Simulation summary

We ran r2SCAN+rVV10 on initially bare ZrN(100), after adsorbing 1.2 H per nm² (0.84 nm² cell) (remark: from a provisional projection) and found that its avg. ICOHP (Zr–N back bonds, intact), before modification, surface Zr binding 1 added H is -3.69 eV and its average Zr-N back-bond ICOHP after surface modification (unbroken bonds, surface Zr with 1 added H) is -3.26 eV.